DFT results

| Formula | System | Method | Remark | Result |
|---|---|---|---|---|
| Ru(0001) (clean surface) | bis(ethylcyclopentadienyl)ruthenium adsorbed on a full inhibitor layer of p-toluidine (bound by toluidine → C7H8N* + ½ H2; 1.9 per nm²), less one molecule per cell,, 1.57 nm² cell, gas at 10 Pa | transition-state theory on r2SCAN+rVV10 | not checked against measurements; with estimated vibrations | lg θ_eq for molecular adsorption at 250 °C, with no reactions considered 0.0 |
| W(110) (clean surface) | reaction [C6H5S]* + HfCl4 → Cl* + [C6H5S]HfCl3* at a full inhibitor layer of benzenethiol (bound by PhSH → C6H5S* + ½ H2; 2.0 per nm²), less one molecule per cell,, 1.48 nm² cell | optB88-vdW//r2SCAN+rVV10 | not checked against measurements | ΔE_rxn (separated reactants → adsorbed products) -2.12 eV |
| bare (100) face of TiN | dicobalt hexacarbonyl tert-butylacetylene adsorbed on a full inhibitor layer of butanethiol (bound by BuSH → C4H9S* + ½ H2; 5.6 per nm²), less one molecule per cell,, 1.78 nm² cell, gas at 10 Pa | transition-state theory on rev-vdW-DF2//r2SCAN+rVV10 | not checked against measurements; its electronic state is in doubt; the reference layer relaxed to a lower form; with estimated vibrations | lg θ_eq for molecular adsorption at 250 °C, with no reactions considered -11.3 |
| amorphous SiO2 with 4.1 OH per nm² | reaction O-[C3H9Si]* + Ni(dmap)2 → O-Ni(dmap)* + [C3H9Si]dmap (Ni(dmap)2 = bis(1-dimethylamino-2-propoxo)nickel) at a full inhibitor layer of (dimethylamino)trimethylsilane (bound by SiMe3(NMe2) + H* → SiC3H9* + C2H7N; 2.8 per nm²), less one molecule per cell,, 1.45 nm² cell, gas at 10 Pa | transition-state theory on optB88-vdW//r2SCAN+rVV10 | not checked against measurements; its electronic state is in doubt; one patch of a glass that a learned potential made; the slab has a lower form; with estimated vibrations | log10(net TOF / s⁻¹) at 150 °C, without competing reactions -26.2; log10(net TOF / s⁻¹) at 250 °C, without competing reactions -22.2; log10(net TOF / s⁻¹) at 350 °C, without competing reactions -19.5 |
| amorphous HfO2 with 6.7 OH per nm² | reaction SiH3(nBu) → SiH2(nBu)* + H* (with one of the surface's OH pulled off it and onto the Si in the product's settled form, so that the unit has no bond to the surface; SiH3(nBu) = butylsilane), 1.19 nm² cell | rev-vdW-DF2//r2SCAN+rVV10 | not checked against measurements; a product has no bond to the surface, and might desorb; one patch of a glass that a learned potential made | reaction energy with the products still adsorbed and the surface annealed, referenced to the separated reactants -0.12 eV |
| θ-TaN(0001) bearing a full NH overlayer in the N sites of the following layer | reaction N-H* + MoO2Cl2 → N-MoO2Cl* + HCl, 0.89 nm² cell | optB88-vdW//r2SCAN+rVV10 | r2SCAN+rVV10 missed its lab check on barriers; crowded by its periodic images; its electronic state is in doubt; the adsorbed molecule is an ion | E_TS − E_IS, with the adsorbed state as initial state (IS) 0.98 eV |
| Cu(111) (clean surface) | (ethylcyclopentadienyl)(pyrrolyl)ruthenium adsorbed on a full inhibitor layer of butanethiol (bound by BuSH → C4H9S* + ½ H2; 6.1 per nm²), less one molecule per cell,, 1.48 nm² cell | transition-state theory on r2SCAN+rVV10 | not checked against measurements; with estimated vibrations | log10 of the first-order rate constant for molecular desorption in s⁻¹ at 150 °C 11.9 |
| Si(100)-(2×1), with one H on each dimer atom, carrying the product of Mo(PhEt)2 → Mo(PhEt)* + PhEt (with further changes of bonds) | reaction MoH2(PhEt)* + H2 → MoH2(H2)* + PhEt, 1.18 nm² cell | rev-vdW-DF2//r2SCAN+rVV10 | not checked against measurements; the precursor's own reaction is doubtful | reaction energy between isolated reactants and isolated products, surface annealed 2.45 eV |